At the DFT (r2SCAN) level, the neutral v_Te defect (4-fold site) in rhombohedral AgScTe2 in R3m (28-atom host supercell) shows an average outward displacement of the defect's nearest neighbors of -0.637 Å and a maximum change in position of a host atom of 2.716 Å.
According to DFT-PBEsol, rhombohedral NiCo5Rh2(11-20) in R3m (d_slab = 5.1 Å) has an average nearest-neighbour interatomic distance of 2.375 Å, a vertical distance between the film's topmost and bottommost nuclei of 3.934 Å and a minimum nearest-neighbour distance of 2.313 Å.